According to SevenNet-l3i5 (machine-learned potential), AuAg<sub>3</sub>In (R3m) has a lowest optical phonon at the zone centre (negative if imaginary) of 23.03 cm⁻¹. According to DFT-PBE, LuCo<sub>3</sub>P<sub>2</sub> (P6/mmm) has a volume of 12.9 Å³/atom. As measured, unstrained ThRu2 (Fd-3m) has a band gap of 0 eV (a metal, no gap). At the WC level, MgCu2-type ThRu<sub>2</sub> (+1% biaxial strain in the (001) plane) shows a calculated band gap of 0.00 eV. According to DFT (r2SCAN), HfMoO5 (I4mm) (remark: doubtful) has a mean electron mass of 0.49 m_e. According to DFT-PBEsol, Zn8S5Se3 (P3m1) (+2% biaxial strain in the (0001) plane, other dimensions held) has a hole mass (harmonic mean over directions) of 0.388 m_e, an energy relative to the unstrained cell of 7.756 meV/atom and a mean in-plane stress, positive in tension of 3.159 GPa. According to SevenNet-0 (machine-learned potential), Hg<sub>2</sub>SSe (P4/mmm) has an energy of formation of 0.00 eV/atom. At the DFT-PBEsol level, Pb<sub>3</sub>SnO (Pm-3m) shows a lowest optical phonon at the zone centre (negative if imaginary) of 31.65 cm⁻¹. At the LAK level, a sheet of BiSbSe<sub>3</sub> shows a calculated smallest direct gap of 1.470 eV. At the DFT-PBEsol level, MoRuN<sub>2</sub> (P6<sub>3</sub>/mmc) shows a volume of 9.7 Å³/atom. At the DFT-PBEsol level, RuV<sub>2</sub>NbO<sub>8</sub> (Cmmm) shows a net moment of 0.04 μB/atom. According to DFT-PBEsol, YbTiWO6 (P4mm) has an energy of formation of -2.89 eV/atom. At the PBE+U level, Co<sub>3</sub>Cr<sub>4</sub>O<sub>6</sub>F<sub>6</sub> (I-43m) shows a largest spin moment on one atom of 3.110 μB. According to SevenNet-l3i5 (machine-learned potential), CaCdPF (P4/nmm) (remark: doubtful: it includes the strain energy of another functional's geometry) has an energy of formation of -1.73 eV/atom. According to r²SCAN+D3(BJ)-ATM, Ca<sub>4</sub>GeN<sub>4</sub> (P2<sub>1</sub>/c) (+3% biaxial strain in the (010) plane, other dimensions held) has a mean electron mass of 0.35 m_e. According to DFT-PBEsol, Ca<sub>2</sub>In<sub>2</sub>O<sub>5</sub> (Pmm2) has a transverse speed of sound in a polycrystal of 2.629 km/s and an elastic Debye temperature of 353.5 K. According to PW91, a sheet of CuAlTe<sub>2</sub> (+6% uniaxial strain in its plane, at right angles to a shortest lattice vector) has an electron affinity of 4.21 eV.